DFT results

Ag₂B₂TeS₂Se (C2, monoclinic), +3.6% biaxial strain in the (001) plane by PBEsol => lowest zone-center optical phonon frequency (negative if imaginary) 23.51 cm⁻¹, ⟨ε_∞⟩ 9.603, zero-frequency electronic refractive index (directional average) 3.099
magnetite (Fe₃O₄) (Fd3̄m, cubic), at 15 GPa by PBEsol => DOS within ~0.4 eV of E_F 0.818 states/eV per atom, spin polarization P close to the Fermi level -89.91 %
K₂TeBr₄I₂ (I4/m, tetragonal), +1.5% biaxial strain in the (001) plane by HSE06 => calculated direct band gap 2.742 eV
Sm2Rh6BC (Fm-3m) by PBEsol => lowest zone-center optical phonon frequency (negative if imaginary) 70.97 cm⁻¹
AuMo (Pmmn, orthorhombic), on the lattice of TaAu by HSE06 => calculated band gap E_g 0.00 eV
SnAlAgS₄ (I4̄, tetragonal) by TASK => directional harmonic mean hole mass ⟨1/m_h*⟩⁻¹ 2.045 mₑ
SnGe₇Si₄ (P1, triclinic), +1.6% biaxial strain in the (001) plane by PBEsol (remark: without LO-TO splitting) => highest-frequency Γ mode without LO–TO splitting 447 cm⁻¹
CdZn7S8 (P3m1) by PBEsol => V/N 19.9 Å³ per atom